| Formula | Space group | Case | Method | Remark | Result |
|---|---|---|---|---|---|
| Ga₆Te₃Se₂S | - | isolated sheet | PBE+D3 | doubtful: the cell and its end members may not have kept one structure | energy of mixing from Ga2TeSe and Ga2TeS as such sheets -1.794 meV/atom |
| ZrBeSi | Cmcm | neutral Si vacancy, under +0.75% of biaxial strain in the (10-10) plane (on the ordered crystal's own axes), 24-atom cell | DFT (PBEsol) | - | calculated gap between filled and empty levels 0.000 eV |
| ordered In₀.₆Ga₀.₄P₀.₆As₀.₄ | R3m | - | DFT (PBEsol) | - | elastic constant C44 30.23 GPa; Poisson's ratio (Hill average) 0.280; Vickers hardness (empirical estimate) 5.173 GPa; longitudinal speed of sound in a polycrystal 4.750 km/s; transverse speed of sound in a polycrystal 2.627 km/s; elastic Debye temperature 300.8 K |
| BiVSe₄ | P2/m | isolated sheet, 1 layer | PBE+D3(BJ) | doubtful: the cell's symmetry or starting geometry may have kept it from a lower structure | cleavage energy 0.5 J/m2 |